With GGA-PBEsol, we obtain for rutile TiO2 with 1 Be for Ti and 2 Sb for Ti in 8 formula units (lowest arrangement found, stress-free, space group P1, the ideal rutile cell's axes a ≤ b, single domain at 0 K and fixed strain) (remark: the same calculation in r2SCAN+rVV10 missed its lab check; the rutile cell is partly reconstructed; the cell is polar, so this may be a frozen ferroelectric's response; undoped rutile TiO2 comes out much too soft) a lowest principal static dielectric constant of 25.1, an intermediate principal value of the static permittivity tensor of 40.3 and a largest principal static dielectric constant of 51.6. With scalar-relativistic CCSD(T), we obtain for an isolated pair of neutral F and Rh atoms (lowest electronic state found, relative to the separate atoms) (remark: not checked against measurements) a pair potential V(r) at r = 0.3 Å of 3086.2 eV, a pair potential V(r) at r = 0.35 Å of 2106.0 eV, a pair potential V(r) at r = 0.4 Å of 1498.7 eV, a pair potential V(r) at r = 0.45 Å of 1095.9 eV, a pair potential V(r) at r = 0.5 Å of 804.0 eV and a pair potential V(r) at r = 0.6 Å of 430.9 eV. Calculations on an O atom (bonded to 2 Si at 1.56 to 1.75 Å with an angle of 161°; 2.3 Å from the defect's centre; 4.9 Å into the amorphous SiO2 from the interface) at interstitial H (charge -1; 5.3 Å into the amorphous SiO2 from the interface) in a stack of SiO2 on Si(001) under 1.5% biaxial tension with PBEsol ΔSCF on HSE06 geometries (remark: atoms' shifts narrowly missed their lab check; one small model of the interface) yield an O 1s BE shift vs. the same atom without the defect of -2.60 eV, an initial-state contribution to the O 1s core-level shift relative to the same atom without the defect of -2.44 eV and a core-hole screening contribution to the O 1s shift with respect to the same atom in the absence of the defect of -0.16 eV. Calculations on the Hf_{i} defect in baddeleyite-type hafnium dioxide (charge -1, spin 1/2, about C1 symmetry, nucleus: O with 4 Hf at 2.10 to 2.26 Å, 3.26 Å from the atom with the most spin) with HSE yield a ¹⁷O A-tensor eigenvalue of smallest magnitude of -15.4 MHz, an oxygen-17 hyperfine interaction tensor eigenvalue with the middle absolute value of -15.5 MHz, a ¹⁷O HFC principal value A_ii (greatest in magnitude) of -29.1 MHz and an A_iso^core(¹⁷O) of 3.02 MHz. With PBEsol on HSE06 geometries, we obtain for Al on Si's site next to a vacancy of N in β-Si3N4 (P63/m) (charge +1, spin 1/2, on the N site with 3 Si at a mean 1.73 Å, about Cs symmetry, nucleus: N with 3 Si at 1.69 to 1.76 Å, 1.69 Å from the atom with the most spin) (remark: this charge is never the stable one) a ¹⁴N isotropic hyperfine coupling constant of 15.7 MHz, a ¹⁴N dipolar HFCC A_dip (A∥ = A_iso + 2A_dip) of 3.04 MHz, a C_Q(¹⁴N) of -1.87 MHz and a Voronoi spin population of the atom of 0.063 electrons. With RPBE//rev-vdW-DF2, we obtain for CH2CCH2_ads on ruthenium (0001) (remark: the same calculation in rev-vdW-DF2 missed its lab check) an E_ads (negative if bound) of -1.46 eV and a formation energy referenced to gas-phase CH4 and H2 of 3.38 eV. With a collision-limit estimate on PBE0-D3(BJ), we obtain for the gas-phase reaction AlH3(SMe2) → AlH3 + Me2S (remark: not checked against measurements) an upper bound on log10(k∞/s⁻¹) at 200 °C of 6.2, an upper bound on log10(k∞/s⁻¹) at 300 °C of 8.0 and an upper bound on log10(k∞/s⁻¹) at 400 °C of 9.2. With r²SCAN+rVV10 with HSE06 band edges, we obtain for the C_{Se} defect in orthorhombic germanium(II) selenide a charge-state transition level (0/2-) referenced to the VBM of 0.24 eV and a charge-state transition level (0/2-) under the CBM of 1.12 eV. With r²SCAN, we obtain for Au on Si's site in α-quartz SiO2 (P3221) (net spin 2 μB at charge +1 and 1 μB at charge 0) (remark: this method missed its lab check) a charge-state transition level (+/0) referenced to the VBM of 0.37 eV and a donor ionization energy (+/0) of 6.24 eV. With ωB97M-V//ωB97X-D3(BJ), we obtain for the gas-phase dissociation Te2⁺ → Te⁺ + Te (parent molecule: ditellurium) (remark: not checked against measurements) a ΔE of dissociation at 0 K of 2.95 eV. Calculations on a Cl atom (in ClTi; bonded to Ti, and to Mo of the surface) of the adsorbed product of the step TiCl2* → TiCl* + Cl* (earlier: TiCl4 dissociates at its bond to Cl, then the fragment gives Cl to the face) on adsorbate-free Mo(110) (θ = 0.89 nm⁻²) with RPBE ΔSCF on r²SCAN+rVV10 geometries (remark: its lab check passed, but had no case like this; the product may have lower forms) yield a Cl 2p3/2 BE (vs. E_F, one-point calibration to experiment) of 198.93 eV. With HSE06 on r²SCAN geometries, we obtain for 4H-SiC:Sb (P63mc, [Sb] = 1.3×10²¹ cm⁻³, 2.78% of C sites) (periodically repeated neutral dopants, h site coordinated by 4 Si, r2SCAN lattice constants of the pristine host, site symmetry 3m, no SOC) (remark: not checked against measurements; another form is close in energy, and other methods may prefer it; the valence band edge is ill-defined) a theoretical mean energy of the Sb p level in the gap (above the valence band edge) of 0.52 eV, a theoretical bottom of the Sb p level in the gap (above the valence band edge) of 0.42 eV, a theoretical top of the Sb p level in the gap (above the valence band edge) of 0.67 eV, a Sb p gap-state occupancy of 100 % and a share on Sb of the Sb p level in the gap of 34 %. Calculations on the F-43m phase of SiGe with Bi-for-Si substitution at 6.25% of the Si positions (doping level 1.5×10²¹ cm⁻³) (long-range-ordered alloy, regularly spaced neutral dopants, constrained to the pristine r2SCAN cell, no SO coupling) with HSE06 on r²SCAN geometries (remark: this method missed its lab check; the sampled k-points may miss some valleys) yield a conductivity effective mass of the undoped host with an equal electron concentration in jellium of 0.374 m_0 and an unscreened Drude plasma energy with the dopants replaced by jellium at the same free-electron density of 2.32 eV. Calculations on gaseous CHCCHO (partial pressure 10 Pa in 100 Pa of N2) with unimolecular rate theory on PBE0-D3(BJ) (remark: the same calculation in ωB97M-V missed its lab check on main-group rates; faster routes may be missing) yield a log10(k_max / s⁻¹) for total one-step unimolecular decomposition at 100 °C, with k_max an upper bound of -31.8, a log10(k_max / s⁻¹) for total one-step unimolecular decomposition at 200 °C, with k_max an upper bound of -21.9, a log10(k_max / s⁻¹) for total one-step unimolecular decomposition at 300 °C, with k_max an upper bound of -15.6 and a log10(k_max / s⁻¹) for total one-step unimolecular decomposition at 400 °C, with k_max an upper bound of -11.3. With r²SCAN+rVV10, we obtain for the ligand transfer F* + GeCl4 → Cl* + GeFCl3, which hands Cl to a top Zr atom (originally bonded to 5 F and 3 O) on ZrO2(-111) (monoclinic, fluorinated surface, 18.0 F/nm²) (1.33 nm² supercell) (remark: the starting site has a lower form; the surface is metastable, as it has a lower form) a difference in zero-point energy between the transition state and the adsorbed state (TS minus adsorbed) of 0.00 eV, a zero-point energy correction to the transition-state energy, relative to the separated reactants of 0.02 eV, a ZPE contribution to the adsorption energy of the unreacted adsorbed state of 0.01 eV and a zero-point vibrational energy correction to the overall reaction energy, separated reactants to separated products of 0.00 eV. With ωB97M-V//ωB97X-D3(BJ), we obtain for the gas-phase dissociation HfCl(OMe)3⁺ → Hf(OMe)3⁺ + Cl (remark: not checked against measurements) a ΔE of dissociation at 0 K of 1.81 eV.